Calculated properties

We ran transition-state theory on rev-vdW-DF2//r2SCAN+rVV10 on the reaction O-Ru(C5H5)* + O3 → O-Ru(C5H5O3)* (oxidant's insertion; following O-H* + RuCp2 → O-Ru(C5H5)* + CpH; the grafted Ru is bonded to one O and one OH of the surface) on α-cristobalite SiO2(101) with 4.9 Q3 silanols (single Si-OH) per nm² (cell cross-section 1.63 nm² parallel to the surface) (remark: not checked against measurements; a barrierless path may exist; a spin crossing wasn't calculated; its electronic state is in doubt; one determinant describes ozone poorly) and found that its log10 of the gas-surface reaction rate in s⁻¹ per free site at a reactant gas pressure of 1 Torr and 200 °C is 2.4, its log10 of the gas-surface reaction rate in s⁻¹ per free site at a reactant gas pressure of 1 Torr and 300 °C is 2.4 and its log10 of the gas-surface reaction rate in s⁻¹ per free site at a reactant gas pressure of 1 Torr and 400 °C is 2.3.
We ran transition-state theory on HSE06-D3(BJ)//r2SCAN+rVV10 with a ωB97M-V cluster correction on the reaction Si-H* + ZrI4 → Si-ZrI3* + HI (ligand exchange on a hydrogen-ended surface) on Si(100)-2×1 slab with the dangling bond of every dimer atom saturated by one H (calculated in a cell of 1.18 square nanometers) (remark: not checked against measurements) and found that its log10 of the pseudo-first-order rate constant (s⁻¹) for reaction of a free site with the gas at 1 Torr and 100 °C is -16.1, its log10 of the pseudo-first-order rate constant (s⁻¹) for reaction of a free site with the gas at 1 Torr and 200 °C is -12.8, its log10 of the pseudo-first-order rate constant (s⁻¹) for reaction of a free site with the gas at 1 Torr and 300 °C is -10.5, its log10 of the pseudo-first-order rate constant (s⁻¹) for reaction of a free site with the gas at 1 Torr and 400 °C is -9.0, its log_10 k(100 °C) for barrier crossing by the adsorbed reactant (k in s⁻¹) is -12.1 and its log_10 k(200 °C) for barrier crossing by the adsorbed reactant (k in s⁻¹) is -6.9.
When the etch step (*Ge)2(*GeH)GeCl + HCl(g) → (*Ge)(*GeH)GeCl2 + *GeH (HCl breaking the Ge-Ge back bond) on H-Ge(100) surface (2×1, 1 H on each dimer atom) (computational cell spanning 1.28 nm² in the surface plane) is calculated with transition-state theory on rev-vdW-DF2//r2SCAN+rVV10 (remark: r2SCAN+rVV10 missed its lab check on barriers), the log₁₀[r(1 Torr, 25 °C)/s⁻¹] for reaction from the gas phase (r per free site) is -15.4, the log₁₀[r(1 Torr, 250 °C)/s⁻¹] for reaction from the gas phase (r per free site) is -7.6, the log₁₀[r(1 Torr, 600 °C)/s⁻¹] for reaction from the gas phase (r per free site) is -3.3, the log10 of the forward rate constant (s⁻¹) at 25 °C, starting from the adsorbed reactant is -10.6, the log10 of the forward rate constant (s⁻¹) at 250 °C, starting from the adsorbed reactant is -0.8 and the log10 of the forward rate constant (s⁻¹) at 600 °C, starting from the adsorbed reactant is 4.5.